When the (0 0 1) face of Pt2Ta (I4/mmm) (4.2 Å thick film) is calculated with HSE06 hybrid DFT, the density of states within about 0.2 eV of the Fermi energy is 0.874 states/eV per atom. When the (101) surface of ScTi4Rh5 (P4/mmm) (11.7 Å film) is calculated with HSE06 hybrid DFT, the density of states within about 0.2 eV of the Fermi energy is 0.347 states/eV per atom. We ran r2SCAN meta-GGA on a (100) film of Ca2AgIn (about 10 Å thick ({110} on the underlying cubic axes), with Ba for the outermost Ca) and found that its density of states within about 0.2 eV of the Fermi energy is 0.643 states/eV per atom. When a 2D sheet of MnSe4Sn (C2/m) (N = 2 layers) is calculated with optB86b-vdW, the density of states within about 0.2 eV of the Fermi energy is 0.322 states/eV per atom, the spin polarization around the Fermi energy is 11.15 % and the maximum site-projected spin moment is 2.996 μB. When the (100) surface of LaRhSn2 (Cmcm) (11.3 Å film) is calculated with DFT (PBEsol), the density of states within about 0.2 eV of the Fermi energy is 0.665 states/eV per atom. We ran DFT (PBEsol) on the (1 1 0) face of Rh3TaTi2 (P4/mmm) (8.2 Å thick film) and found that its density of states within about 0.2 eV of the Fermi energy is 1.012 states/eV per atom. We ran HSE06 hybrid DFT on the (1 1 0) face of Pd4Ti (I4/m) (8.7 Å thick film) and found that its density of states within about 0.2 eV of the Fermi energy is 0.498 states/eV per atom. We ran TM on the (0 0 1) face of N3YZr2 (I4/mmm) (13.9 Å thick film) and found that its density of states within about 0.2 eV of the Fermi energy is 0.268 states/eV per atom. When the (11-20) face of CuInSc (P6_3/mmc) (9.0 Å thick film) is calculated with HSE06 hybrid DFT, the density of states within about 0.2 eV of the Fermi energy is 0.588 states/eV per atom. We ran DFT-LDA on the (100) surface of MnNiCu2 (I4/mmm) (5.3 Å film) and found that its density of states within about 0.2 eV of the Fermi energy is 0.794 states/eV per atom, its spin polarization around the Fermi energy is -23.82 % and its maximum site-projected spin moment is 3.642 μB. We ran DFT (PBEsol) on the (0 0 1) face of C3Nb2V2 (C2/m) (10.0 Å thick film) and found that its density of states within about 0.2 eV of the Fermi energy is 0.550 states/eV per atom. We ran HSE06 hybrid DFT on a (100) film of Sr2Pd2Ga (about 10 Å thick (on the ordered crystal's own axes), with Ba for the outermost Sr) and found that its density of states within about 0.2 eV of the Fermi energy is 0.466 states/eV per atom. When the (110) surface of Sc3Ir2Cu (P4/mmm) (6.7 Å film) is calculated with HSE03+SOC, the density of states within about 0.2 eV of the Fermi energy is 0.565 states/eV per atom. We ran vdW-DF2 on BInNP (Cm) and found that its density of states within about 0.2 eV of the Fermi energy is 0.240 states/eV per atom. When a (100) surface slab of MoTa7 (slab thickness ca. 9 Å, Miller indices {110} in the underlying cubic lattice, W substitution at the outermost Mo positions) is calculated with SG4, the density of states within about 0.2 eV of the Fermi energy is 1.143 states/eV per atom. We ran r2SCAN+SOC on AuNbRu (Cmcm) and found that its density of states within about 0.2 eV of the Fermi energy is 0.445 states/eV per atom.